Calculations on La₃Zn₃Al₈ in Immm, no. 71 with DFT (r2SCAN) yield a resistivity–mean free path product along the worst axis of 25.0 ×10⁻¹⁶ Ω m².
With DFT (r2SCAN), we obtain for Na₃Tl(NO₃)₄ in R32, no. 155 an E_f of -0.88 eV atom⁻¹.
With DFT (r2SCAN), we obtain for La3GaGe in Pmmn a R at λ = 450 nm of 50 %, a R at λ = 550 nm of 52 %, a R at λ = 633 nm of 51 % and a R at λ = 650 nm of 52 %.
Calculations on NaMn2CrCl8 in P2/m with r2SCAN+U yield an E_above_hull of 57 meV per atom and a ρ_calc of 2.89 g cm⁻³.